Computed values

With revM11, we obtain for cesium hexachloroplumbate(IV) (space group P-3) a theoretical ε(lowest unoccupied) − ε(highest occupied) of 7.484 eV.
Calculations on neutral P on the Ga site (site 2 of 3) in Ga3InPAs3 (space group R3m) (32-atom cell) with DFT (PBEsol) yield a theoretical ε(lowest unoccupied) − ε(highest occupied) of 0.000 eV.
Calculations on Sb on the Te site (site 3 of 4) in Hg3Cd3S2Te4 (space group Pm) (1 in 8) with DFT-LDA yield a theoretical ε(lowest unoccupied) − ε(highest occupied) of 0.000 eV.
Calculations on Sb on the Sn site in SnTiSe4 (space group P-3m1) (1 in 6) with HSE06+D3(BJ) yield a theoretical ε(lowest unoccupied) − ε(highest occupied) of 0.000 eV.
Calculations on Br on the O site (3-fold site) in LuSeO3F (space group P2_1/m) (1 in 12) with r2SCAN meta-GGA yield a theoretical ε(lowest unoccupied) − ε(highest occupied) of 1.386 eV.
With r²SCAN0, we obtain for B on the C site in KCN6O2 (space group P-1) (1 in 4) a theoretical ε(lowest unoccupied) − ε(highest occupied) of 2.622 eV, a net μ_spin per cell of 1 μ_B and a highest spin magnetic moment among all atomic sites of 0.203 μ_B.
With r2SCAN meta-GGA, we obtain for a neutral Zr vacancy (site 2 of 2) in ZrPdAs (space group P63/mmc) (36-atom cell) a theoretical ε(lowest unoccupied) − ε(highest occupied) of 0.000 eV.
With GW (G₀W₀@r²SCAN), we obtain for N substituting for O (site 6 of 12) in γ-CuMoO4 (space group P-1) (1 in 24) a theoretical ε(lowest unoccupied) − ε(highest occupied) of 1.212 eV.
Calculations on a neutral In-site vacancy (site 2 of 6) in In6NP2As3 (space group P1) (24-atom cell) with mBEEF yield a theoretical ε(lowest unoccupied) − ε(highest occupied) of 0.000 eV.
Calculations on Mo on the Ga site in WZ gallium arsenide (1 in 18) with DD-r²SCANH (remark: doubtful: the run may have ended in a false, metastable or unconverged electronic or spin state) yield a theoretical ε(lowest unoccupied) − ε(highest occupied) of 0.000 eV.
Calculations on Pb on the Sb site in silver antimony telluride (space group I4_1/amd) (1 in 8) with DFT-LDA yield a theoretical ε(lowest unoccupied) − ε(highest occupied) of 0.000 eV.
With r2SCAN meta-GGA, we obtain for Zr on the La site in Ni2LaO4 (space group C2/c) (1 in 4) a theoretical ε(lowest unoccupied) − ε(highest occupied) of 0.000 eV.